DFT results

According to PBEsol against the same mixture, SrCu2Si2 [I4/mmm] (compare: mixture) has a PBEsol decomposition energy ΔE_decomp (compound minus competing-phase mixture) of -9 meV per atom.